* amorphous SiO2 with 4.1 OH/nm², reaction O-H* + MoO2Br2 → O-MoO2Br* + HBr, 1.45 nm² periodic slab, gas held at 10 Pa: transition-state theory on ωB97M-V//r²SCAN+rVV10 (remark: not checked against measurements; one patch of a glass that a learned potential made; the slab has a lower form) Arrhenius activation energy of desorption of the gaseous product (250 °C) 0.25 eV, log10 of the rate constant of desorption of the gaseous product in s⁻¹ (250 °C) 12.6